formula, symmetry, experimental value, theory, remark, result
Ni5V2O10F2, C2, -, r²SCAN+rVV10, -, formation energy per atom -1.84 eV atom⁻¹
Ge2 S5 Sr1, "C2, monoclinic", -, r2SCAN meta-GGA, -, volume per atom 24.6 A^3/atom
Pd1 S1 Te1, "Pca2₁, orthorhombic", -, r²SCAN+rVV10, -, energy of exfoliation 26.9 meV Å⁻²
LaCoRuSi2, I-4m2, -, r2SCAN meta-GGA, -, B0 124 GPa
NaMg4As3, R-3m, -, DFT (PBE), -, formation energy per atom -0.62 eV atom⁻¹
IrPtSi, F-43m, -, DFT (PBE), -, magnetic moment 0.00 μB/atom
Li4RhOsO6, C2, -, r2SCAN meta-GGA, -, highest magnetic moment on any atom 1.37 μ_B; magnetization 0.00 T; energy of the lowest non-ferromagnetic order relative to the ferromagnetic state -3 meV per magnetic atom
Fe1 O5 Ra3, "I4/mcm, tetragonal", -, r2SCAN meta-GGA, -, highest magnetic moment on any atom 2.83 μ_B; magnetization 0.00 T; energy of the lowest non-ferromagnetic order relative to the ferromagnetic state -1 meV per magnetic atom
Au3 Cs1 Te2, "P3̄m1, trigonal", -, HSE06 hybrid DFT, -, calculated min. direct gap 2.70 eV
As1 Li1 Mo3 S5, "Cm, monoclinic", -, r2SCAN meta-GGA, -, volume per atom 20.0 A^3/atom
Cs2Ca3SnSb4, P42/mcm, -, DFT (PBE), -, crystallographic density Dx 3.81 g cm⁻³; E_hull (compound itself excluded from the hull) 71 meV atom⁻¹; cohesion energy 2.77 eV atom⁻¹
Br4 Cu3 H12 N4, "I4/m, tetragonal", "Br4 Cu3 H12 N4 (I4/mmm): density = 3.12 g/cm³ (single crystal, X-ray density, X-ray diffraction)", r2SCAN meta-GGA, -, crystallographic density Dx 3.26 g cm⁻³; E_hull (compound itself excluded from the hull) 37 meV atom⁻¹; cohesion energy 3.24 eV atom⁻¹
B1 Rh3 Sc1, "Pmm2, orthorhombic", -, r2SCAN meta-GGA, the magnetic order is undecided, magnetic moment 0.09 μB/atom
Fe2 O5 Pb2, "I4/mmm, tetragonal", -, r²SCAN+U, -, formation energy per atom -1.45 eV atom⁻¹
NbOBr2, C2, -, HSE06+D3, -, volume per atom 22.0 A^3/atom
Pt1 Rb2 Te2, "Immm, orthorhombic", -, HSE06 hybrid DFT, -, calculated min. direct gap 2.26 eV
Al4 As3 Na1 Te2, "Amm2, orthorhombic", -, HSEsol, -, calculated min. direct gap 1.44 eV; crystallographic density Dx 3.97 g cm⁻³; E_hull (compound itself excluded from the hull) 28 meV atom⁻¹
Cs4TlIBr4, I4/m, -, DFT (PBE), -, formation energy per atom -1.57 eV atom⁻¹
Ga1 Ge2 Rh1 Ru1, "P4̄c2, tetragonal", -, r2SCAN meta-GGA, -, volume per atom 15.4 A^3/atom
Cs1 Ga1 S2, "I222, orthorhombic", -, r²SCAN+rVV10, -, magnetic moment 0.00 μB/atom
Fe1 Li1 O2, "P3̄1m, trigonal", "Fe1 Li1 O2 (tetragonal, I41/amd): ordered moment = 4.5 μB (for Fe, 77 K)", r²SCAN+U, -, highest magnetic moment on any atom 3.94 μ_B; magnetization 0.56 T; energy of the lowest non-ferromagnetic order relative to the ferromagnetic state -216 meV per magnetic atom
Ni5O8, C2/m, -, r2SCAN meta-GGA, -, magnetic moment 0.00 μB/atom
BaLaI4, C2/c, -, r2SCAN meta-GGA, -, magnetic moment 0.00 μB/atom
Fe1 Ge1 K1 O4, "Cc, monoclinic", -, r²SCAN+U, -, crystallographic density Dx 3.41 g cm⁻³